Compound, Space group, System, Functional, Remark, Result
monoclinic hafnium oxide, -, "Nb–vacancy defect pair (Nb(Hf)–Vac(O)), on the O site with 4 Hf neighbours at a mean 2.20 Å, net spin 2 μB at charge -1 and 1 μB at charge -2", DD-r2SCAN, such values missed their lab check, "E(q = -1, R_eq of q = -2) − E(q = -1, R_eq of q = -1) 0.87 eV; S (q = -1, from the q = -2 geometry) 24; ħΩ (charge -1, -1/-2 configuration coordinate) 28 meV; E(q = -2, R_eq of q = -1) − E(q = -2, R_eq of q = -2) 0.76 eV; S (q = -2, from the q = -1 geometry) 21; ħΩ (charge -2, -1/-2 configuration coordinate) 28 meV"
4H-silicon carbide, -, "interstitial O atom (Oᵢ), net spin 1 μB at charge -1 and 0 μB at charge -2, in a metastable form at charge -1", HSE, one charge is never the lowest (negative U); such values missed their lab check, "E(q = -1, R_eq of q = -2) − E(q = -1, R_eq of q = -1) 0.51 eV; S (q = -1, from the q = -2 geometry) 9.5; ħΩ (charge -1, -1/-2 configuration coordinate) 48 meV; E(q = -2, R_eq of q = -1) − E(q = -2, R_eq of q = -2) 0.99 eV; S (q = -2, from the q = -1 geometry) 15; ħΩ (charge -2, -1/-2 configuration coordinate) 61 meV"
InGaZnO4, P2/m, "Mg on Zn's site next to a vacancy of O, with its cations ordered, on the O site with 3 In + 1 Zn neighbours at a mean 2.12 Å, net spin 0 μB at charge +2 and 1 μB at charge +1", r²SCAN, one charge is never the lowest (negative U); the pair isn't bound at some charges; such values missed their lab check, "E(q = +2, R_eq of q = +1) − E(q = +2, R_eq of q = +2) 0.96 eV; S (q = +2, from the q = +1 geometry) 49; ħΩ (charge +2, +2/+1 configuration coordinate) 15 meV; ħΩ (charge +1, +2/+1 configuration coordinate) 12 meV; PL FWHM (0 K, hole capture, initial charge +1) 0.38 eV"
beta-silicon nitride, -, "Zn-on-Si substitution (Zn(Si)), net spin 1 μB at charge -1 and 0 μB at charge -2", HISS, such values missed their lab check, "E(q = -1, R_eq of q = -2) − E(q = -1, R_eq of q = -1) 0.91 eV; S (q = -1, from the q = -2 geometry) 13; ħΩ (charge -1, -1/-2 configuration coordinate) 62 meV; E(q = -2, R_eq of q = -1) − E(q = -2, R_eq of q = -2) 1.01 eV; S (q = -2, from the q = -1 geometry) 13; ħΩ (charge -2, -1/-2 configuration coordinate) 71 meV"
α-gallium nitride, -, "vacancy–H defect pair (Vac(Ga)–Hᵢ), net spin 2 μB at charge 0 and 1 μB at charge -1", HISS, the spin is unsure; such values missed their lab check, "E(q = 0, R_eq of q = -1) − E(q = 0, R_eq of q = 0) 0.71 eV; S (q = 0, from the q = -1 geometry) 17; ħΩ (charge 0, 0/-1 configuration coordinate) 37 meV; E(q = -1, R_eq of q = 0) − E(q = -1, R_eq of q = -1) 0.75 eV; S (q = -1, from the q = 0 geometry) 17; ħΩ (charge -1, 0/-1 configuration coordinate) 39 meV"
HZO, "Pc, #7", "Mn-on-Hf substitution (Mn(Hf)), net spin 4 μB at charge -1 and 5 μB at charge -2", DD-r2SCAN, such values missed their lab check, "E(q = -1, R_eq of q = -2) − E(q = -1, R_eq of q = -1) 1.41 eV; S (q = -1, from the q = -2 geometry) 32; ħΩ (charge -1, -1/-2 configuration coordinate) 39 meV; E(q = -2, R_eq of q = -1) − E(q = -2, R_eq of q = -2) 1.57 eV; S (q = -2, from the q = -1 geometry) 40; ħΩ (charge -2, -1/-2 configuration coordinate) 35 meV"
low quartz (silica), -, "O self-interstitial (Oᵢ), net spin 0 μB at charge 0 and 1 μB at charge -1", DD-r2SCAN, a lower electronic state was found; such values missed their lab check, "E(q = 0, R_eq of q = -1) − E(q = 0, R_eq of q = 0) 4.18 eV"
diamond cubic Si, Fd-3m, "Ga on Si's site next to interstitial C, net spin 0 μB at charge +1 and 1 μB at charge 0, in a metastable form at charge 0", r²SCAN, it has rearranged away from the named sites; from an extrapolated curve; such values missed their lab check, "E(q = 0, R_eq of q = +1) − E(q = 0, R_eq of q = 0) 0.39 eV"
sapphire (alumina), -, "Ir-on-Al substitution (Ir(Al)), net spin 1 μB at charge -3 and 0 μB at charge -4", r²SCAN, one charge is never the lowest (negative U); an unsure charge correction; such values missed their lab check, "E(q = -3, R_eq of q = -4) − E(q = -3, R_eq of q = -3) 1.81 eV; E(q = -4, R_eq of q = -3) − E(q = -4, R_eq of q = -4) 1.84 eV"
wurtzite aluminum nitride, -, "Zn-on-Al substitution (Zn(Al)), net spin 2 μB at charge +1 and 1 μB at charge 0", DD-r2SCAN, such values missed their lab check, "E(q = +1, R_eq of q = 0) − E(q = +1, R_eq of q = +1) 0.57 eV; S (q = +1, from the q = 0 geometry) 12; ħΩ (charge +1, +1/0 configuration coordinate) 37 meV; E(q = 0, R_eq of q = +1) − E(q = 0, R_eq of q = 0) 0.74 eV; S (q = 0, from the q = +1 geometry) 13; ħΩ (charge 0, +1/0 configuration coordinate) 48 meV"
monoclinic ZrO2, P21/c, "interstitial F, net spin 2 μB at charge +1 and 1 μB at charge 0, in a metastable form at charge +1", HSE, the same atoms are lower as another defect; such values missed their lab check, "E(q = +1, R_eq of q = 0) − E(q = +1, R_eq of q = +1) 0.55 eV; S (q = +1, from the q = 0 geometry) 12; ħΩ (charge +1, +1/0 configuration coordinate) 32 meV; E(q = 0, R_eq of q = +1) − E(q = 0, R_eq of q = 0) 1.20 eV; S (q = 0, from the q = +1 geometry) 28; ħΩ (charge 0, +1/0 configuration coordinate) 37 meV"